{"formula": "Ba2ScZr2N3", "sg": "P4/nmm", "xc": "r²SCAN", "formation energy [eV atom⁻¹]": -1.33}
{"formula": "Li3CuGa2Al2Ge8N16", "sg": "P1", "xc": "r²SCAN", "formation energy [eV atom⁻¹]": -0.56}
{"formula": "tetragonal KPd4Pt4Si8", "sg": "P4", "xc": "r²SCAN", "formation energy [eV atom⁻¹]": -0.58}
{"formula": "hexagonal Ge3Sc5", "sg": "P63/mcm", "xc": "r²SCAN", "formation energy [eV atom⁻¹]": -0.92}
{"formula": "cubic Bi12MoO20", "sg": "I23", "xc": "PBEsol", "formation energy [eV atom⁻¹]": -1.29}
{"formula": "w-boron monoarsenide", "xc": "r²SCANh", "formation energy [eV atom⁻¹]": -0.11}
{"formula": "monoclinic Fe2Mn2O13Sr6", "sg": "Pc", "xc": "r²SCAN+U", "formation energy [eV atom⁻¹]": -2.59}
{"formula": "rhombohedral LaPt9Y2", "sg": "R-3m", "xc": "r²SCAN", "formation energy [eV atom⁻¹]": -1.03}
{"formula": "monoclinic CsF8Ga4H3O4", "sg": "Cm", "xc": "r²SCAN", "formation energy [eV atom⁻¹]": -2.33}
{"formula": "monoclinic C6Pb2Sn2Zr9", "sg": "C2/m", "xc": "r²SCAN", "formation energy [eV atom⁻¹]": -0.84}
{"formula": "orthorhombic AlLaNO5SrTa", "sg": "Imm2", "xc": "r²SCAN", "formation energy [eV atom⁻¹]": -3.10}
{"formula": "triclinic Sb7Se17Ti4", "sg": "P1", "xc": "r²SCAN+D4", "formation energy [eV atom⁻¹]": -0.66}
{"formula": "rhombohedral HgPt4Te3", "sg": "R-3m", "xc": "r²SCAN", "formation energy [eV atom⁻¹]": -0.24}
{"formula": "cubic As8Sc7Ti", "sg": "Fm-3m", "xc": "r²SCAN", "formation energy [eV atom⁻¹]": -1.51}
{"formula": "Na6Ag4Mg5Si5O20", "sg": "Pc", "xc": "r²SCAN+rVV10", "formation energy [eV atom⁻¹]": -2.41}
{"formula": "orthorhombic In4Sr5", "sg": "Pnma", "xc": "r²SCAN", "formation energy [eV atom⁻¹]": -0.47}
{"formula": "orthorhombic Cu3Ir11Mg2Ni2Zn2", "sg": "Pmm2", "xc": "r²SCAN", "formation energy [eV atom⁻¹]": -0.09}
{"formula": "cubic Cl8CuNa7", "sg": "Fm-3m", "xc": "r²SCAN+rVV10", "formation energy [eV atom⁻¹]": -1.92}
{"formula": "triclinic Cd15Ga16GeN16O16", "sg": "P1", "xc": "HSE06", "formation energy [eV atom⁻¹]": -0.78}
{"formula": "rhombohedral CaO3Po", "sg": "R-3", "xc": "PBE0", "formation energy [eV atom⁻¹]": -1.85}
{"formula": "cubic Er2OsPt", "sg": "Fm-3m", "xc": "r²SCAN", "formation energy [eV atom⁻¹]": -0.81}
{"formula": "triclinic Ni3P40Si19Zn18", "sg": "P1", "xc": "r²SCAN", "formation energy [eV atom⁻¹]": -0.36}
{"formula": "monoclinic AlGe2LiSe4", "sg": "P21/c", "xc": "r²SCAN+D4", "formation energy [eV atom⁻¹]": -0.68}
{"formula": "orthorhombic Ge2Se3Te", "sg": "Cmm2", "xc": "r²SCAN+rVV10", "formation energy [eV atom⁻¹]": -0.17}